Computed values

Compound & Symmetry & System & Method & Remark & Result \\
\hline
low-density a-InGaZnO$_{4}$ (ρ = 5.53 g/cm³) & - & Ga atom (bonded to 5 O at 1.87 to 2.06 Å), non-defective cell, melt-quench realization 1 & r2SCAN & such values missed their lab check; a learned potential made the glass; the sign means little, as η is near 1 & quadrupole coupling C_Q of ⁷¹Ga 16.7 MHz; field-gradient asymmetry η 0.94 \\
CH2CNC adsorbed on Co/Si-terminated CoSi(100) & - & - & r2SCAN+rVV10//rev-vdW-DF2 & the same calculation in rev-vdW-DF2 missed its lab check; the slab's lower magnetic state isn't used & formation energy (against CH4(g), NH3(g) and H2(g)) 4.72 eV \\
CH$_{3}$NH(a) → CH$_{2}$NH(a) + H(a) on the Mo(321) facet & - & - & rev-vdW-DF2 & - & C-H distance in the transition state (breaking bond) 1.56 Å; magnitude of the transition state's imaginary frequency (rigid slab) 902 cm-1; net Bader charge on the adsorbate in the transition state -0.62 e; zero-point correction to the forward barrier -0.14 eV \\
2×1-reconstructed Si(001), otherwise H-terminated & - & reaction SiH2CH3* + H* → SiH2* + CH4(g) (elimination from an adsorbed fragment; the group's CH3 leaves with the other site's H) at the two atoms of one dimer (Ge-SiH2CH3 and Ge-H), periodic surface cell, 2.36 nm² & r2SCAN+rVV10 & - & C-H distance at the transition state (a bond that the reaction forms) 1.24 Å; Si-C distance at the transition state (a bond that the reaction breaks) 2.13 Å; Ge-H distance at the transition state (a bond that the reaction breaks) 2.10 Å; lower bound on the transition state's imaginary frequency 575 cm-1 \\
Σ35 (513)[11-2] symmetric tilt grain boundary in CsCl-type RuAl & - & - & PBEsol & not checked against measurements & work of separation 3.91 J/m² \\
one Ir atom on a free-standing trigonal-prismatic (1H) NbS$_{2}$ monolayer lacking one S atom in the upper face and the S atom directly beneath it & - & - & rev-vdW-DF2 & not checked against measurements; leaving the opening costs more & barrier to pass through the sheet from where it lands 1.53 eV \\
gas-phase dissociative electron attachment e⁻ + SeH(SMe) → Se(SMe) + H⁻ & - & - & PBE0-D3(BJ)//ωB97X-D3(BJ) & not checked against measurements & thermochemical threshold energy at 0 K 2.07 eV \\
4H-SiC & - & complex of the C vacancy and H in an interstitial position ($\mathrm{V_{C}}$–$\mathrm{H_{i}}$), 4H polytype, charge 0, Cs symmetry, local vibrational mode: the highest of 2, mainly a stretch of Si-H & RPBE at r2SCAN's lattice & rough, as the stretch pulls hard on its neighbours & harmonic wavenumber (96-site cell, one k-point) 1413 cm-1 \\
layer of atomic O on the Ir(111) surface & - & 5.2 × 10¹⁴ O atoms/cm² & RPBE on rescaled rev-vdW-DF2 geometries & the same calculation in rev-vdW-DF2 missed its lab check on pure metals & mean adsorption energy per O atom (O taken from gaseous H2O minus H2, negative if exothermic) 0.93 eV \\
single Bi adatom on freestanding single-layer h-BN with an N-centred tetravacancy (central N and its three neighbours removed) & - & at its final position after adsorption & r2SCAN+rVV10 & - & Bader charge of Bi 1.65 e; Hirshfeld moment of Bi 0.01 μB; net spin moment 1 μB; shortest Bi-N distance 2.08 Å \\
ferroelectric LiNbO$_{3}$ & R3c, No. 161 & As in an interstitial position ($\mathrm{As_{i}}$) & r2SCAN with HSE06 band edges & a lower state may be missing; a charge may not be stable; the host's gap is unsure; the guest may have taken a host atom's site & transition level above valence band (+3/-1) 4.16 eV; transition level below conduction band (+3/-1) 0.87 eV \\
GaN & P63mc & inversion domain boundary of Holt's type on (10-10), after sliding sideways from the ideal structure & HSE06 on r2SCAN geometries & not checked against measurements & fault energy 3619 mJ/m² \\